{"compound": "substrate-free Hf₀.₅Zr₀.₅O₂ film 6 cation layers thick, cut parallel to the (010) plane of the non-polar Pbcn crystal", "system": "hkl relative to a 4.9 Å × 5.7 Å × 5.2 Å cell, alternating Hf and Zr cation planes, each surface covered with 1 H₂O per 26 Å² cell", "method": "one-shot HSE06 on r2SCAN+rVV10 orbitals and geometries", "remark": "not checked against measurements; the bare film is only metastable; it may have no barrier to the lower form; sensitive to the arrangement of H; only metastable", "Δ(E_vac − E_VBM) relative to the bare film (bulk VBM, mean of the two faces) [eV]": -0.59}
{"compound": "one Mn atom on free-standing pristine monolayer h-BN, at 6% biaxial tension", "system": "at the transition state for passing through", "method": "r2SCAN+rVV10", "deformation energy, E_def, of the 2D sheet [eV]": 6.35}
{"compound": "the second intermediate in the aqueous cleavage of the Si-N bond of Si(NH2)(OH)2-NHSiH3 (a cluster model of silicon nitride) by H2PO4⁻", "system": "3 further explicit waters, etchant at 1 mol/L, associative path; at this point: adduct", "method": "B3LYP-D4/C-PCM", "silicon–nitrogen separation along the bond to the leaving group [angstrom]": 1.979}
{"compound": "product complex for the gas-phase protonolysis reaction InHF₂ + H₂ → InH₂F + HF", "system": "singlet state", "method": "PBE0-D3(BJ)//ωB97X-D3(BJ)", "remark": "not checked against measurements", "enthalpy minus the summed enthalpies of the isolated reactants, all at 298 K [kJ/mol]": -27.0}
{"compound": "Mo3Si", "space_group": "Pm-3n", "system": "Ga migration by the interstitial mechanism", "method": "r2SCAN", "Q_Bader(Ga), lowest-energy state [e]": -0.74, "Ga magnetic moment in the lowest-energy configuration [Bohr magnetons]": 0, "relaxation volume in the lowest-energy state [Å^3]": 21.1, "shortest Ga–Si interatomic distance in the most stable configuration [angstrom]": 2.12, "shortest Ga–Mo interatomic distance in the most stable configuration [angstrom]": 2.43}
{"compound": "reaction Al(EtCp)Cl2* → Al(EtCp)Cl* + Cl* on Al-terminated NiAl(100)", "method": "rev-vdW-DF2", "remark": "this method puts whole depositions too far uphill; an adsorbate's ring lies on the surface, and has nearly left its metal", "reaction energy for separately adsorbed reactants and products [eV]": -0.15}
{"compound": "CO2 adsorbed on Si(100)-(2×1), with one NH2 and one H on each dimer, and every NH2 on the same side of the row", "system": "coverage 0.85 per nm², reacted: 1 of its O on 1 Si, its C on 1 Si, inserted into a surface bond, and in the surface 1 Si-Si bond opened", "method": "r2SCAN+rVV10", "remark": "not checked against measurements; other products may be lower", "reactive adsorption energy E_ads vs. gas-phase adsorbate (more negative = stronger binding) [eV]": -0.74}
{"compound": "hafnia (HfO₂)", "space_group": "#137", "system": "Auᵢ defect", "method": "DD-RSH-CAM", "remark": "this charge state isn't settled", "Au–O nearest-neighbour bond length for charge +4 [angstrom]": 1.95, "Au–O nearest-neighbour bond length for charge +3 [angstrom]": 1.94, "Au–O nearest-neighbour bond length for charge +1 [angstrom]": 2.27, "Au–O nearest-neighbour bond length for charge -1 [angstrom]": 2.50, "Au–O nearest-neighbour bond length for charge -3 [angstrom]": 2.47}
{"compound": "Al2O3 on Al0.25Ga0.75N(0001)", "system": "Ga atom (bonded to 3 N at 1.94 to 1.97 Å and 1 S at 2.27 Å; bonded to the added S; 1.5 Å into the Al0.25Ga0.75N from the interface at the N face (000-1) of Al0.25Ga0.75N) at an N dangling bond (backed by three Ga) with S in place of the N (charge 0; 0.5 Å into the Al0.25Ga0.75N from the interface at the N face (000-1) of Al0.25Ga0.75N) in a stack", "method": "HSE06", "remark": "one small model of the interface; the glass has partly ordered", "Ga IAO charge (ground state) [e]": 0.73}
{"compound": "adsorbate-free In₀.₅Ga₀.₅As(110)", "system": "etch step *InCl + HCl(g) → *InCl-Cl + H (on 1 As) (HCl splitting its H-Cl bond; once the site has reacted with 1 HCl), lateral cell size: 1.46 nm²", "method": "HSE06-D3(BJ)//r2SCAN+rVV10", "remark": "not checked against measurements; a higher saddle may lie on the way; other bonds change too; the alloy is an ordered stand-in; the product isn't quite the equation's; the saddle covers only a later part of the step; the saddle covers only part of the step", "reverse activation barrier [eV]": 0.66}
{"compound": "a-InGaO (In:Ga = 2:1)", "system": "In atom (bonded to 6 O at 2.12 to 2.63 Å), defect-free, melt-quenched sample 3", "method": "HSE06 on r2SCAN geometries", "remark": "such values missed their lab check, which had only other elements; a learned potential made the glass", "¹¹⁵In quadrupolar coupling constant C_Q [MHz]": -204}
{"compound": "3C-SiC", "space_group": "F-43m", "system": "Pt on Si's site, 3C polytype, charge +1, spin 1/2, about C1 symmetry, nucleus: Si with 4 C at 1.88 to 1.90 Å, 3.15 Å from the atom with the most spin", "method": "PBEsol on HSE06 geometries", "integrated spin magnetization in the atom's Voronoi volume [electrons]": 0.013}